First-principles data

We ran DFT (PBE) on Al4P3N in P-43m (remark: doubtful) and found that its effective mass of electrons is 0.22 m₀.

When CaMnSnO4 in Imma (uniaxial strain ∥ [100]: +3%) is calculated with DFT-LDA, the cell volume per atom is 13.3 A^3/atom.

We ran GFN1-xTB (tight binding) on CSi7 in R3 (+1.6% biaxial strain in the (0001) plane, other dimensions held) and found that its D(E) averaged from about 0.2 eV below to about 0.2 eV above EF is 0.113 states/eV per atom, its strain energy per atom is 5.208 meV/atom and its mean in-plane stress σ∥ (positive = tensile) is 2.882 GPa.

We ran DFT (PBEsol) on AgCuAuSn in F-43m (remark: doubtful) and found that its D(E) averaged from about 0.2 eV below to about 0.2 eV above EF is 0.226 states/eV per atom.

When CoAl in P63/mmc is calculated with DFT (PBE), the cell volume per atom is 12.3 A^3/atom.

When HfMoSe2Te2 in P3m1 is calculated with SCAN, the D(E) averaged from about 0.2 eV below to about 0.2 eV above EF is 0.294 states/eV per atom.

When PtNi2Si6 in I4/mmm (at 4.5 GPa) is calculated with DFT (PBEsol), the D(E) averaged from about 0.2 eV below to about 0.2 eV above EF is 0.282 states/eV per atom.

We ran DFT (PBE) on NaFeN in P63mc ((10-10) plane strained biaxially by +1%) and found that its frequency of the lowest Γ-point optical mode (negative values denote imaginary frequencies) is 49.64 1/cm.